Simulation summary

Within r²SCAN+rVV10, a substitutional In impurity at the Zn site (In(Zn)) in MgZnSe₂ in P4̄m2, tetragonal (alloy with ordered site occupancies) is found to have a nearest-neighbour In–Se distance, charge state +1 of 2.57 Å and a displacement of In from the lattice site in charge state +1 of 0.01 Å.